At the r2SCAN level, a Ga atom (bonded to 4 O; 2.22 Å from the defect) at interstitial H (charge -1; as a hydroxyl; nearest metals Ga at 2.2 Å, Ga at 2.3 Å, Ga at 2.6 Å, Zn at 2.7 Å and Ga at 2.8 Å) in amorphous InGaZnO4 (cooled at 270 K/ps) (remark: not checked against measurements; a learned potential made the glass; metals trap two of the electrons, and in HSE06 such forms are almost never as stable as charge +1; includes a lasting rearrangement of the glass; without the cell's charged background, about 0.2 eV higher per unit of positive charge; with the core hole its sign may differ) shows an initial-state Ga 1s core-level shift (CLS) from the mean Ga binding energy in the defect-free film of -0.25 eV and an initial-state contribution to the Ga 1s binding energy shift, referenced to the same atom with no defect present of 0.02 eV.